Computed values

* Bi dissolved interstitially in amorphous silicon nitride SiN:H with 20% H, charge +3, mean over cells' lowest sites: r²SCAN (remark: the glass is a bond-switching model; the guest binds to a flaw of the glass in some cells) Bader partial charge of bismuth 1.73 e, total magnetic moment 0.0 μ_B
* one Cl atom on a free-standing graphene sheet with a double-vacancy defect: rev-vdW-DF2 on r2SCAN+rVV10 geometries (remark: barely checked against measurements) binding energy Eb at the lowest-energy site (with respect to the isolated atom, positive for binding) 1.54 eV, adsorption energy vs ½ Cl2 at the lowest-energy site -0.12 eV, deepest-site energy with respect to the adsorbed atom on the undefected layer -0.47 eV
* zircon-type hafnium(IV) silicate, defect pair of a P substitutional on Si and an Y substitutional on Hf, in its lowest form at each charge: HSEsol (remark: the supercell may bias an open shell's anisotropy; not checked against measurements) lowest eigenvalue of the elastic dipole tensor in charge state +1, with the Fermi level at the VBM (positive for lattice expansion) 6.2 eV, middle principal elastic dipole moment at charge +1, Fermi level at VBM (sign convention: positive expands the crystal) 10.9 eV, elastic dipole tensor, max. principal value (q = +1, EF at VBM, > 0 for expansion) 13.0 eV
* non-crystalline In–Ga–Zn oxide with [In]:[Ga]:[Zn] = 1:1:4, O atom (bonded to 1 In, 1 Ga and 2 Zn; 3.91 Å from the defect) at an O vacancy holding one H (charge +1; as H on metal; the missing O was bonded to 2 In and 2 Zn; nearest metals In at 1.9 Å, Zn at 2.0 Å, Zn at 2.2 Å, In at 3.0 Å and Ga at 3.0 Å): HSE06 on r2SCAN geometries (remark: such values missed their lab check; a learned potential made the glass) nuclear quadrupole coupling constant C_Q of ¹⁷O 3.22 MHz
* the second transition state in the aqueous cleavage of the Si-Si bond of SiH(OH)-SiH2 in the ring SiH(OH)(SiH2)5 (a cluster model of amorphous silicon) by HF, 3 further explicit waters, etchant at 1 mol/L, associative path; at this point: Si-Si breaks: B3LYP-D4/C-PCM Si–Si(leaving group) distance 3.645 angstrom, abs(ν_imag) 54 cm^-1
* TiTaN2 in I4_1/amd, tetragonal, migration of the Be(N)–V(N) pair, an ordered alloy: PBEsol on r2SCAN geometries (remark: not checked against measurements) impurity–vacancy binding energy (positive if attractive) 0.74 eV
* gas-phase ion-pair formation e⁻ + Cu(acac)(py) → Cu(py)⁺ + acac⁻ + e⁻, acac: acetylacetonato, py: pyridine: B2GP-PLYP-D3(BJ)//ωB97X-D3(BJ) (remark: not checked against measurements) thermochemical threshold Eth(0 K) 6.89 eV
* amorphous InGaZn4O7 capped with amorphous Al2O3, Zn atom (bonded to 3 O at 1.88 Å; 2.6 Å from the defect's centre; 2.7 Å into the amorphous InGaZn4O7 from the interface) at an O vacancy (charge +2; 1.4 Å into the amorphous InGaZn4O7 from the interface) in a stack: r2SCAN ΔSCF on HSE06 geometries (remark: atoms' shifts narrowly missed their lab check; one small model of the interface) ΔBE (Zn 2p, same atom, with defect minus without) 1.06 eV
* N diffusion in W (bulk): r²SCAN (remark: this method missed its lab check) migration energy of the N interstitial 0.82 eV
* low-density non-crystalline InGaZnO4 (mass density 4.75 g/cm³), O atom (bonded to 1 In and 2 Zn; 2.84 Å from the defect) at interstitial H (charge +1; as a hydroxyl; nearest metals Ga at 2.4 Å, Zn at 2.6 Å, In at 2.7 Å, Ga at 3.2 Å and Zn at 3.3 Å): HSE06 on r2SCAN geometries (remark: such values missed their lab check; a learned potential made the glass; includes a lasting rearrangement of the glass) nuclear quadrupole coupling constant C_Q of ¹⁷O 4.38 MHz
* wurtzite AlN with B on 12.5% of the cation sites and Gd on 12.5% of the cation sites, stress-free, one quasi-random Al36B6Gd6N48 cell, uniform polarization reversal through the layered hexagonal structure: r²SCAN Psp (half the switching charge along c) 130.5 μC/cm2
* Nb diffusion along the (11-22)[1-100] symmetric tilt grain boundary in hcp Ru: PBEsol (remark: the same calculation in r2SCAN missed its lab check) activation energy for diffusion along [1-100] (including any defect formation energy) 4.47 eV, activation energy for diffusion along [11-2-3] (including any defect formation energy) 3.87 eV, activation energy in the easiest direction minus the bulk value -1.47 eV, Qgb,min − Q_bulk + E_seg -1.83 eV
* 2H-aluminium nitride, defect pair of a C substitutional on N and a Zn substitutional on Al, in its lowest form at each charge: r²SCAN (remark: the spin is unsure; not checked against measurements) algebraically smallest eigenvalue of Pij, the elastic dipole tensor, in the 0 charge state (positive if the crystal expands) 2.5 eV, second-largest principal component of the elastic dipole tensor for charge state 0 (positive if the defect expands the lattice) 11.1 eV, largest eigenvalue of the defect force-dipole tensor at charge 0 (positive when the defect expands the lattice) 12.9 eV
* a-Si3N4 surface (4.3 NH2 nm⁻², 4.3 NH nm⁻²), band of the antisymmetric N-H stretch of hydrogen-bonded NH2 bonded to Si (one mode per cell) at the reacting site after the step N-H* + HfCl4 → N-HfCl3* + HCl, 1.2 nm² cell: PBEsol (remark: not checked against measurements; one small patch, and a learned potential made the glass; the product may have lower forms; rough, from few k-points) in-plane infrared intensity Ix + Iy per cell 510 km/mol
* dissociation of Si(CH3)3(OC(CH3)(CHC(CH3)(O)))* into Si(CH3)2(OC(CH3)(CHC(CH3)(O)))* and CH3* on Cu(111): r2SCAN+rVV10//rev-vdW-DF2 (remark: the same calculation in rev-vdW-DF2 missed its lab check) reaction barrier measured from the adsorbed reactant 1.75 eV, ETS relative to the gas-phase reactant 0.38 eV
* CNC(CH3)NC* + O* → CNC(CH2)NC* + OH* on Ni(111): rev-vdW-DF2 transition-state C–H bond length for the bond being broken 1.49 angstrom, dTS(H-O), forming bond 1.20 angstrom, magnitude of the imaginary vibrational wavenumber at the saddle point, slab kept rigid 1333 cm^-1, net charge on the adsorbate at the saddle point (Bader partitioning) -1.43 e, ZPE correction to the forward barrier -0.16 eV